## O⁺ elimination from RuO₃⁺ in vacuum to yield RuO₂
ωB97M-V//ωB97X-D3(BJ) results
remark: not checked against measurements; unsure, as CCSD(T) disagrees; the double hybrid and the other functionals disagree
dissociation energy at 0 K: 6.54 eV

## bare W(110) slab, reaction HfCl4 → HfCl3* + Cl* at a full inhibitor layer of butanal (bound by butanal → C4H7O* + ½ H2; 4.0 per nm²), less one molecule per cell,, 1.48 nm² supercell, gas pressure 10 Pa
transition-state theory on rev-vdW-DF2//r2SCAN+rVV10 results
remark: not checked against measurements; the product can fall back, so it assumes a further step that takes 1 s; with estimated vibrations
log10 of the site-normalized net reaction rate in s⁻¹ at 150 °C, with competing channels neglected: 3.4
log10 of the site-normalized net reaction rate in s⁻¹ at 250 °C, with competing channels neglected: 2.9
log10 of the site-normalized net reaction rate in s⁻¹ at 350 °C, with competing channels neglected: 2.5

## a-In-Zn-O (cation ratio In:Zn = 5:1), Zn atom (bonded to 4 O at 1.87 to 2.08 Å), quenched sample no. 2, free of defects
r2SCAN with semicore states results
remark: such values missed their lab check; a learned potential made the glass; the sign means little, as η is near 1
zinc-67 quadrupolar coupling C_Q: -24.8 MHz

## In-Ga-Zn oxide (amorphous, 4:1:1 metal atomic ratio), Zn atom (neighbours O at 1.92, 1.97, 2.03 and 2.44 Å; nearest metal Zn at 2.84 Å; 3.95 Å from the defect) at an O vacancy (charge +2; the missing O was bonded to 3 In and 1 Ga; nearest metals Ga at 1.6 Å, In at 2.1 Å, In at 2.5 Å, In at 2.8 Å and In at 3.3 Å)
LAK ΔSCF on r2SCAN geometries results
remark: not checked against measurements; a learned potential made the glass; without the cell's charged background, about 0.2 eV higher per unit of positive charge
Zn 2p chemical shift in binding energy, referenced to the average of all Zn sites in the defect-free film: 0.32 eV

## an isolated pair of neutral As and Ta atoms, lowest electronic state found, relative to the separate atoms
scalar-relativistic ωB97M-V results
remark: not checked against measurements; lacks spin-orbit coupling, which matters here
two-body interaction energy at 1 Å separation: 185.7 eV
two-body interaction energy at 1.1 Å separation: 117.9 eV
two-body interaction energy at 1.2 Å separation: 75.22 eV
two-body interaction energy at 1.3 Å separation: 48.36 eV
two-body interaction energy at 1.4 Å separation: 30.88 eV
two-body interaction energy at 1.5 Å separation: 19.10 eV

## H-terminated Si₀.₅Ge₀.₅(001)-(2×1), pseudomorphically strained to Si (−2.0%), reaction Si3H8(g) + H* → SiH3* + Si2H6(g) (exchange with a surface group; the molecule's Si atom gives one of its own H atoms to the leaving group, and takes the surface's) at a surface Si atom, cell cross-section 2.36 nm² parallel to the surface
r2SCAN+rVV10 results
remark: not checked against measurements; a higher saddle may lie on the way; one random arrangement of the alloy
transition-state energy relative to the adsorbed state: 1.95 eV
transition state energy with respect to the isolated reactants: 1.51 eV
reverse barrier height with respect to the products in their adsorbed state: 1.95 eV
maximum uphill energy along the full pathway through desorption, from any state to any later one: 1.95 eV

## cubic Laves phase Al₂Y, crystal structure from r2SCAN
LAK results
ρ₀ × λ, isotropic constant electron mean free path: 18.1 ×10⁻¹⁶ Ω m²

## organosilicate glass (SiCOH) with one methyl group to each Si (modelled as Si22C22O33H66), reaction Si-CH3 + NH3 → Si-NH2 + CH4 of one molecule with one Si-CH3 bond, at one 1.84 Å bond picked for a low transition state, with the attacked Si bonded to 3 O and 1 C, and the leaving C to 3 H and 1 Si at angles of 111°, 111° and 112° to the bond
transition-state theory on r2SCAN+rVV10 results
remark: not checked against measurements; the glass is a bond-switching model; no tunnelling or back reaction
decadic logarithm of the kinetic prefactor in s⁻¹ with the zero-point vibrational term at 900 °C: 12.3

## splitting of chemisorbed SiHF₃ into adsorbed SiF₃ and a hydrogen adatom on Si-terminated MoSi₂(112) with the tetragonal structure
r2SCAN+rVV10//rev-vdW-DF2 results
remark: the same calculation in rev-vdW-DF2 missed its lab check
intrinsic activation energy of the surface step, from the adsorbed reactant: 0.72 eV
apparent activation barrier, referenced to the gas-phase reactant: 0.45 eV

## hexagonal Al₃Y (space group P6₃/mmc), 0.2 at% Al above stoichiometry
r2SCAN + dilute-defect thermodynamics results
remark: this method missed its lab check on diffusion in compounds
effective diffusion activation energy, Al vacancy mechanism, c direction, 300 °C, including vacancy formation and migration: 2.94 eV
Arrhenius activation energy of D_c for the Al antisite-vacancy pair at 300 °C, including defect formation and migration: 3.55 eV
Arrhenius activation energy of D_c for the Y antisite-vacancy pair at 300 °C, including defect formation and migration: 7.17 eV
c-axis effective activation energy for diffusion mediated by Al interstitials at 300 °C, E_f + E_m: 3.26 eV

## In-Ga-Zn oxide (amorphous, 2:1:2 metal atomic ratio), In atom (bonded to 5 O at 2.11 to 2.33 Å), quenched sample no. 1, free of defects
r2SCAN with semicore states results
remark: such values missed their lab check, which had only other elements; a learned potential made the glass
C_Q(¹¹⁵In): 168 MHz

## H atom loss from gaseous CaH₂ to form CaH
PBE0-D3(BJ)//ωB97X-D3(BJ) results
remark: not checked against measurements
bond dissociation energy (BDE) at 0 K: 2.37 eV

## reaction of NH₃ with SiF₃–OSiH₃ (model compound for SiO₂) that cleaves the Si–O linkage in aqueous solution, 3 additional explicit water molecules, 1 M etchant, associative mechanism
B3LYP-D4/C-PCM results
remark: this method missed its lab check
ΔG at 25 °C from the lower to the upper of the two points defining the ωB97M-V barrier: 84.2 kJ/mol

## WBr₃(ads) on Si-terminated WSi₂(112), tetragonal phase
detailed balance with unit sticking on rev-vdW-DF2 results
remark: this method missed its lab check on binding energies
log10 of the rate constant for desorption in s⁻¹ at 200 °C: -40.9
log10 of the rate constant for desorption in s⁻¹ at 300 °C: -30.6
log10 of the rate constant for desorption in s⁻¹ at 400 °C: -23.4

## the gas-phase dissociative ionization e⁻ + SiHMe(OEt)2 → SiHMe(OEt)⁺ + OEt + 2 e⁻
B2GP-PLYP-D3(BJ)//ωB97X-D3(BJ) results
remark: not checked against measurements; a structure keeps a stray imaginary mode
thermochemical reaction threshold ΔE(0 K): 11.37 eV

## interstitial H in amorphous Ga-Zn oxide (Ga:Zn = 1:1), 162-atom sample no. 4
HISS + transition-state theory with r2SCAN prefactors results
remark: a learned potential made the glass; the activation energy is too high, to judge by measurements; the highest saddle's energy is only estimated
common logarithm of the defect's effective diffusion coefficient in cm² s⁻¹, 100 °C, E_F = E_C, trapping at charge -1 included: -24.6
common logarithm of the defect's effective diffusion coefficient in cm² s⁻¹, 200 °C, E_F = E_C, trapping at charge -1 included: -19.6
common logarithm of the defect's effective diffusion coefficient in cm² s⁻¹, 300 °C, E_F = E_C, trapping at charge -1 included: -16.4
common logarithm of the defect's effective diffusion coefficient in cm² s⁻¹, 400 °C, E_F = E_C, trapping at charge -1 included: -14.1

## single Cu adatom at a B step (with a triangular microfacet) of fcc Co(111)
transition-state theory on RPBE results
remark: the same calculation in r2SCAN+rVV10 missed its lab check on barriers
rate constant k(25 °C) per path for descent of the step by hopping: 8100 s⁻¹
rate constant k(100 °C) per path for descent of the step by hopping: 380000 s⁻¹
rate constant k(250 °C) per path for descent of the step by hopping: 3.1e+07 s⁻¹
rate constant k(400 °C) per path for descent of the step by hopping: 3.5e+08 s⁻¹

## Rh(CH₂CHCH₂)(CO)₂ + SiH₂Cl₂ → RhH(CH₂CHCH₂)(SiHCl₂)(CO)₂ (gas phase, oxidative addition)
PW6B95-D3(BJ)//ωB97X-D3(BJ) results
remark: the same calculation in ωB97M-V missed its lab check on transition metals' reaction enthalpies; a species has a lower, rearranged form
enthalpy change of the reaction at 298 K: -26.7 kJ/mol

## an isolated pair of neutral He and Ti atoms, lowest electronic state found, spin-unrestricted
scalar-relativistic r2SCAN results
net number of unpaired electrons at 1.2 Å: 4
net number of unpaired electrons at 1.3 Å: 4
net number of unpaired electrons at 1.4 Å: 4
net number of unpaired electrons at 1.5 Å: 4
net number of unpaired electrons at 1.6 Å: 4
net number of unpaired electrons at 1.8 Å: 4

## Si(100)(2×1)-Cl, one Cl atop each dimer atom, etch step (*Ge)(*Si)SiCl2 + Cl(g) → (*Si)SiCl3 + *Ge• (Cl• breaking the Si-Ge back bond, from the Si side; once the site has reacted with 1 Cl2; Ge in place of one of the site's Si neighbours), simulation cell with a 1.18 nm² cross-section parallel to the surface
transition-state theory on rev-vdW-DF2//r2SCAN+rVV10 results
remark: r2SCAN+rVV10 missed its lab check on barriers; includes the strain of a crowded layer; semilocal DFT tends to lower or remove radicals' barriers
log10 of the rate coefficient in s⁻¹ for crossing the activation barrier from the adsorbed state, 25 °C: 11.5
log10 of the rate coefficient in s⁻¹ for crossing the activation barrier from the adsorbed state, 250 °C: 11.7
log10 of the rate coefficient in s⁻¹ for crossing the activation barrier from the adsorbed state, 600 °C: 11.9

## NH* + O* → OH* + N* on the silicon-terminated (110) surface of Mo₃Si
optB88-vdW//rev-vdW-DF2 results
remark: the same calculation in rev-vdW-DF2 missed its lab check
barrier height from the separately adsorbed reactants: 0.76 eV

## initially bare Ru(0001), after adsorbing 11.9 O per nm², removal of one surface atom as RuO4(g), 0.76 nm² cell
RPBE//r2SCAN+rVV10 results
remark: not checked against measurements; an upper bound
lowest removal energy found among the sites, with any ligands supplied by the surface: 4.91 eV

## gas-phase reaction [GaH2(SH)]2 → 2 GaH2(SH)
CCSD(T)//PBE0-D3(BJ) results
remark: not checked against measurements
Δ_dissH(298 K): 122.2 kJ/mol

## amorphous phase of InGaZnO₄ (3 K/ps quench), O atom (bonded to 2 Ga and 1 Zn; 3.20 Å from the defect) at an O vacancy (charge 0; the missing O was bonded to 1 Ga and 2 Zn; nearest metals Ga at 1.4 Å, Zn at 1.8 Å, Zn at 1.9 Å, Ga at 2.9 Å and Ga at 3.0 Å)
HSE06 on r2SCAN geometries results
remark: such values missed their lab check; a learned potential made the glass; the sign means little, as η is near 1
nuclear quadrupole coupling constant C_Q of ¹⁷O: 5.25 MHz

## Ge4Se3S (space group P-1), F on S's site, an ordered alloy, in the growth that favours it most, with chemical potentials relative to the elements of -3.34 eV for F and -0.6 eV for S
r2SCAN+rVV10 with HSE06 band edges results
remark: not checked against measurements
defect formation energy ΔH_D,q (q = +1, E_F = E_V): 0.68 eV
defect formation energy ΔH_D,q (q = 0, E_F = E_V): 1.83 eV
defect formation energy ΔH_D,q (q = -1, E_F = E_V): 2.54 eV
E_form (E_F at midgap): 1.41 eV

## gaseous RhOBr, name: bromooxorhodium
PBE0-D3(BJ)//ωB97X-D3(BJ) results
electronic energy difference E(quintet) − E(triplet): 0.43 eV

## an isolated pair of neutral As and W atoms, lowest electronic state found, relative to the separate atoms
scalar-relativistic LDA results
remark: not checked against measurements; lacks spin-orbit coupling, which matters here
two-body interaction energy at 1.6 Å separation: 7.512 eV
two-body interaction energy at 1.8 Å separation: -1.146 eV
two-body interaction energy at 2 Å separation: -4.352 eV
two-body interaction energy at 2.2 Å separation: -5.031 eV

## splitting of LiBr(g) into atomic lithium and atomic bromine
r2SCAN-D4//ωB97X-D3(BJ) results
remark: not checked against measurements
bond dissociation energy (BDE) at 0 K: 4.18 eV

## gas-phase reaction CoCp(CO)2 + Si(CH3)(OSiH3)3 → Co(CH3)(CO)2 + Si(OSiH3)3(cyclo[CHCHCHCHCH]), second reactant: a molecular model of a methyl; surface modeled: a low-k organosilicate
ωB97M-V//ωB97X-D3(BJ) results
remark: not checked against measurements
activation enthalpy ΔH‡ at 298 K for the triplet pathway from isolated reactants: 231.6 kJ/mol

## octafluorocyclobutane adsorbed on bare monoclinic ZrO2(-111), not dissociated, surface concentration 0.75E14 cm-2
r2SCAN+rVV10 results
shortest F-Zr bond length between adsorbate and surface: 2.64 Å
largest change in d(C–F) from the free to the adsorbed molecule: 0.022 Å

## monoclinic hafnium oxide, beryllium at the hafnium position, net spin moment: 0 μB for charge 0, 1 μB for charge -1, metastable defect configuration for charge 0
HSE06 results
remark: it has rearranged away from the named sites; the same atoms are lower as another defect; one charge is never the lowest (negative U)
ΔQ in the one-dimensional configuration coordinate diagram (0/-1): 4.94 amu^½ Å
peak atomic displacement for the 0/-1 charge-state pair: 0.52 Å

## reaction Mo((CH3)3CN)2(N(CH3)2)2(g) + 4 N2H4(g) → Mo(s) + 12 HCN(g) + 17 H2(g)
r2SCAN+rVV10//rev-vdW-DF2 results
remark: this method missed its lab check, putting depositions too far uphill
reaction energy without zero-point or thermal corrections: 22.83 eV
free energy change of the reaction at 200 °C, 1 bar of each gas: 2.59 eV
free energy change of the reaction at 300 °C, 1 bar of each gas: -0.70 eV
free energy change of the reaction at 400 °C, 1 bar of each gas: -4.03 eV